Computed values

r²SCAN predicts that the hydrogen-sodium pair (H_i–Na_Ca) in fluorite calcium fluoride (charge state 0) (remark: such values missed their lab check, which had only other elements) has an initial-state contribution to the F 1s XPS binding-energy shift from the pristine crystal, averaged over 2 atoms 1.6 Å from the defect centre of 1.64 eV, an initial-state contribution to the F 1s XPS binding-energy shift from the pristine crystal, averaged over 4 atoms 2.5 Å from the defect centre of -0.38 eV, an initial-state contribution to the F 1s XPS binding-energy shift from the pristine crystal, averaged over 2 atoms 3.1 Å from the defect centre of -0.38 eV, an initial-state Ca 2p core-level binding energy shift relative to the pristine crystal for an atom 3.4 Å from the defect center of 0.27 eV, an initial-state Ca 2p core-level binding energy shift relative to the pristine crystal for an atom 3.5 Å from the defect center of 0.12 eV and an initial-state contribution to the F 1s XPS binding-energy shift from the pristine crystal, averaged over 4 atoms 3.9 Å from the defect centre of 0.18 eV.